{"compound": "gas-phase dissociative ionization e⁻ + AlCl3(PMe3) → AlCl2(PMe3) + Cl⁺ + 2 e⁻", "method": "ωB97M-V//ωB97X-D3(BJ)", "remark": "not checked against measurements", "thermochemical onset at 0 K [eV]": 18.38}